| compound | space group | system | functional | remark | result |
|---|---|---|---|---|---|
| CdTe | F-43m, No. 216 | (111) intrinsic stacking fault, biaxially stretched by 2% in the plane, recurring with a period of 52 Å | r2SCAN | not checked against measurements; a shift away from the gap comes only from the repetition | calculated bandgap narrowing -0.013 eV; VBM shift relative to the perfect crystal -0.006 eV; conduction band offset relative to the perfect crystal (positive upward) 0.008 eV |
| ZnTe | F-43m, No. 216 | antiphase boundary with (110) as its boundary plane, laterally shifted from the ideal geometry, 3% out-of-plane tension, constant-stress work term included, 32 Å between periodic faults | r2SCAN | not checked against measurements | calculated bandgap narrowing 0.913 eV; VBM shift relative to the perfect crystal 0.412 eV; conduction band offset relative to the perfect crystal (positive upward) -0.500 eV |
| SiC | F-43m, No. 216 | antiphase boundary with (110) as its boundary plane, laterally shifted from the ideal geometry, 3% out-of-plane tension, constant-stress work term included, 30 Å between periodic faults | r2SCAN | not checked against measurements; a shift away from the gap comes only from the repetition; not converged with the faults' spacing | calculated bandgap narrowing 0.605 eV; VBM shift relative to the perfect crystal 0.641 eV; conduction band offset relative to the perfect crystal (positive upward) 0.036 eV |
| AlN | P63mc | I2 stacking fault on (0001), under 2% compressive biaxial strain in the plane, repeated every 50 Å | HSE06 on r2SCAN geometries | not checked against measurements | calculated bandgap narrowing 0.844 eV; VBM shift relative to the perfect crystal 0.137 eV; conduction band offset relative to the perfect crystal (positive upward) -0.707 eV; calculated bandgap of the fault-free crystal 5.986 eV |